Simulation summary

compound; symmetry; method; DOS near E_F (about ±0.2 eV) [states/eV per atom]; average Fermi velocity [10⁵ m/s]; G_VRH [GPa]; Young's modulus (Voigt–Reuss–Hill average) [GPa]; elastic modulus C11 [GPa]; elastic modulus C12 [GPa]
NiIn2; Fm-3m; DFT-PBEsol; 0.438; 9.775; 40.16; 105.3; 153.6; 62.85